Simulation summary

| compound | symmetry | theory | result |
|---|---|---|---|
| HfZrO | P2₁/c | r²SCAN | unscreened plasma frequency ωp from the r²SCAN functional 2.59 eV; r2SCAN square-wire resistivity ρ (w = 8 nm, T = 300 K) 48.5 μΩ-cm; electrical resistivity due to phonon scattering at 77 K, calculated with Ziman's formula and the r2SCAN functional 5.68 μΩ-cm; electron transport lifetime τtr at 300 K (Drude model, r2SCAN) 17.2 fs; phonon-limited temperature coefficient of resistivity α (r2SCAN, 300 K) 0.383 % per K; maximum-to-minimum directional resistivity ratio 1.87 |
| (101̄4) KBiTe₂ surface | R3̄m | r²SCAN+rVV10 | ionization potential (IP) 4.84 eV |
| Cu₂Sc₂O₂SeS | P4mm | r²SCAN | average volume per atom 14.1 A^3/atom |
| Cu₂ZnNiO₄ | P4₁22 | r²SCAN+U | mass density 6.72 g/cm^3 |